Within r2SCAN+rVV10, Ho₄Sb₃ (I4̄3d) is found to have a mean Bader charge (Ho) of 1.39 e and a mean Bader charge (Sb) of -1.86 e. Ca2SBr2 (R-3m) was studied in HSE06 hybrid DFT, where its calculated band gap equals 4.60 eV. FeRh₉Zn₂ (P4/mmm) was studied in r2SCAN meta-GGA, where its site moments (Fe) equals 3.36 μB. Within r2SCAN meta-GGA, La₂Rh₇P₄ (Pmn2₁) is found to have a states at the Fermi level of 0.47 per eV per atom.